Calculated properties

r2SCAN+rVV10 with HSE06 band edges run on NiS(11-20) contact to K2Te(111) (remark: this method failed a lab check: a barrier's change between two metals on one substrate) finished: electron Schottky barrier = 2.46 eV, hole Schottky barrier = 0.318 eV
r2SCAN+rVV10 with HSE06 band edges run on Fm-3m Pd(100) on Pm-3m KMgF3(100) (remark: this method failed a lab check: a barrier's change between two metals on one substrate) finished: electron Schottky barrier = 4.58 eV, hole Schottky barrier = 5.22 eV